r2SCAN+rVV10 predicts that the (1 1 0) surface plane of RhCuAs$_{4}$ (space group #10) has a work function Φ of 5.01 eV.

r2SCAN+rVV10 predicts that the (0001) surface plane of Hf$_{2}$Se (space group #164) has a work function Φ of 4.98 eV.

DFT (PBE) predicts that the (111) surface of Mg2Pb (space group Fm-3m) has a work function Φ of 3.36 eV.

r2SCAN+rVV10 predicts that the (0001) surface plane of Sr$_{2}$CuSi (space group #194) has a work function Φ of 3.16 eV.

DFT (PBE) gives the (101) surface of LiBaCuGe (space group P21/m) a work function Φ of 2.14 eV.

DFT (PBE) gives the (0 0 1) surface plane of LaYIr$_{2}$ (space group #59) a work function Φ of 2.66 eV.

r2SCAN+rVV10 gives the (1 1 0) surface plane of NiGe$_{2}$ (space group #225) (spin polarization neglected) a work function Φ of 4.72 eV.

DFT (PBE) gives the (0 0 1) surface plane of SrYGa$_{2}$ (space group #59) a work function Φ of 2.39 eV.

r2SCAN meta-GGA predicts that the (11$\bar{2}$0) surface plane of AcPdGe (space group #187) has a work function Φ of 3.41 eV.

DFT (PBE) gives the (221) surface of CeRh3 (space group Pm-3m) a work function Φ of 3.70 eV.

DFT (PBE) predicts that the (1 1 1) surface plane of L12 NbZn$_{3}$ has a work function Φ of 4.08 eV.

r2SCAN meta-GGA predicts that the (112) surface of HfV2Ga4 (space group I4/mmm) has a work function Φ of 4.53 eV.